Crystal  System  Theory  Remark  Result
SiO$_{2}$ (amorphous, surface OH: 4.1 nm⁻²)  band of the Si-O stretch of OH bonded to Si (mixed with the motion of the slab's own bonds; bend of OH bonded to Si; 6 modes per cell) at the reacting site before the step O-H* + O-MoCl4* → (O)2MoCl3* + HCl (earlier: MoCl5 binds at O-H and loses Cl as HCl), cell covering 1.5 square nanometres  rev-vdW-DF2  not checked against measurements; one small patch, and a learned potential made the glass  infrared intensity (per cell, field normal to the surface) 470 km/mol
(2×1)-reconstructed Ge(100) surface with each dimer atom capped by a single H  band of the symmetric C-H stretch of CH3 bonded to C (3 modes per cell) at the reacting site after the step Ge-H* + Hf(NEtMe)4 → Ge-Hf(NEtMe)3* + HNEtMe, cell covering 1.3 square nanometres  GGA-PBEsol  not checked against measurements; the product may have lower forms  infrared intensity (per cell, field normal to the surface) 32 km/mol
otherwise H-covered Si(110)  band of the Si-H stretch of SiH bonded to three Si (2 modes per cell) at the reacting site after the step SiH3Cl(g) → SiH3* + Cl* (at two bonded surface atoms (bare Si and bare Si)), 1.3 nm² cell  GGA-PBEsol  not checked against measurements; the product may have lower forms; rough, from few k-points  infrared intensity (per cell, summed over both in-plane directions) 130 km/mol
β-phase Si$_{3}$N$_{4}$ (0001) surface with areal densities of 6.0 NH$_{2}$/nm² and 6.0 NH/nm²  band of the Si-N stretch of NH2 bonded to Si (mixed with the motion of the slab's own bonds; 2 modes per cell) at the reacting site before the step N-H* + SiMe2(NMe2)2 → N-SiMe(NMe2)2* + CH4, cell covering 1.5 square nanometres  r2SCAN+rVV10  not checked against measurements  infrared intensity (per cell, field normal to the surface) 44 km/mol
OH-terminated monoclinic HfO$_{2}$(001) (7.6 bridging OH nm⁻²)  band of the O-H stretch of OH bonded to two Hf (one mode per cell) at the reacting site before the step O-H* + SiMe3(NMe2) → O-SiMe3* + HNMe2, cell covering 1.1 square nanometres  rev-vdW-DF2  not checked against measurements  infrared intensity (per cell, field normal to the surface) 11 km/mol